Simulation summary

We ran MACE-MPA-0 (machine-learned potential) on a neutral Nb-on-Ta antisite defect in ordered Ta0.5Nb0.5C in P-6m2 (32-atom cell, from the pure elements) and found that its formation enthalpy is 0.08 eV.
We ran r2SCAN on a neutral Si-on-N antisite defect in chalcopyrite magnesium silicon nitride (32-atom cell, from the pure elements) and found that its formation enthalpy is 8.35 eV.